Simulation summary

formula	system	method	remark	result
Al(CH3)2Cl* + CuCl* → Al(CH3)2Cl2* + Cu* reaction on the θ phase of CuAl2, (101) surface, Al/Cu-terminated	-	RPBE//rev-vdW-DF2	this method puts whole depositions too far uphill	ΔE_rxn (species adsorbed separately) 0.09 eV
non-crystalline Si3N4 with surface concentrations [NH2] = 4.3 nm⁻² and [NH] = 4.3 nm⁻²	etch step (*N)3Si(NH2) + HF(g) + NH3(g) → (*N)2SiF(NH2) + *NH + NH3(g) (HF breaking the Si-N back bond, with NH3 as the proton's relay), at the Si that starts bonded to N at 1.73, N at 1.73, N at 1.79 and N at 1.79 Å, whose 1.79 Å bond breaks, 1.16 nm² cell	RPBE//r2SCAN+rVV10	not checked against measurements; its edge-sharing tetrahedra may be unusually reactive; one patch of a glass that a learned potential made; one site of one small amorphous model; other bonds change too; the product has a lower form; the surface is metastable, as it has a lower form	relative energy of the separated products (separated reactants = 0) 0.21 eV; reaction energy from separated reactants to adsorbed products 0.27 eV
elementary step CHCH(CH)O* + * → CHCHO* + CH* on Rh(100)	-	rev-vdW-DF2	not checked against measurements	ΔE_rxn (species adsorbed separately) -1.54 eV
clean GaAs(001)-β2(2×4)	reaction PH2C(CH3)3(g) → PHC(CH3)3* + H* (dissociative adsorption) at the two atoms of one dimer (bare As and bare As), the dimer is a top one, 2.55 nm² cell	r2SCAN+rVV10	not checked against measurements	reaction energy from separated reactants to product -0.32 eV